Computed values

zabuyelite (Li₂CO₃) in No. 15, (001) surface, 8.4 Å film
functional: DFT (PBE)
conduction band minimum below the vacuum level: 1.0 eV

ε-TaN(101̄0) in No. 189, 10.6 Å film
functional: DFT (r2SCAN)
average DOS within approximately ±0.2 eV of the Fermi level: 0.375 states/eV per atom

HfSiO4 in I41/amd, (110) surface, 4.7 Å film
functional: DFT (PBE)
conduction band minimum below the vacuum level: 3.9 eV

rhombohedral CuInPI(112̄0) in No. 160, 14.5 Å film
functional: DFT (PBEsol)
remark: doubtful: it includes the strain energy of another functional's geometry
surface energy σ: 0.5 J m⁻²

R-Nb2O5 in C2/m, Ru substituting for Nb, 12.5% Ru
functional: DFT (PBE)
total spin moment ms of the cell: 2.999 μB
maximum atom-resolved spin moment: 1.724 μB

hcp Cd(0001) in No. 194, 7.9 Å film
functional: RPBE
remark: doubtful
average DOS within approximately ±0.2 eV of the Fermi level: 0.348 states/eV per atom

orthorhombic CaCl2 in Pnnm, (010) surface, 6.5 Å film
functional: DFT (PBEsol)
ionisation energy: 7.7 eV

trigonal ordered Si₀.₅Ge₀.₃₇₅Sn₀.₁₂₅ in No. 156, neutral vacant Si site (next to 4 Si), 32-atom cell, from the pure elements
functional: LAK
remark: doubtful: it includes the strain energy of another functional's geometry
formation energy E_f: 2.8 eV

trigonal ordered GaTe₀.₅Se₀.₅ in No. 156, isolated sheet, 4 layers
functional: HSE06@PBE
remark: doubtful
conduction band minimum below the vacuum level: 3.7 eV

2H-MoTe2 in P63/mmc, sheet, 3 layers
functional: LDA (VWN)
effective mass of electrons: 0.52 mₑ

hexagonal Sc₃NTe₃ in No. 189, substitutional S on the N site, 1 in 4
functional: DFT (PBEsol)
lattice constant a: 7.144 angstrom
lattice parameter c: 3.801 angstrom
average bond length at the dopant site (3 nearest neighbors): 2.370 angstrom
relative change in volume per atom: 1.693 %

monoclinic InGaAlSbAs₂ in No. 6
functional: DFT (PBE)
remark: doubtful: it includes the strain energy of another functional's geometry
energy of mixing ΔE_mix (reference states: InGaAlAs₃ and InGaAlSb₃, both in space group Pm): 29.07 meV/atom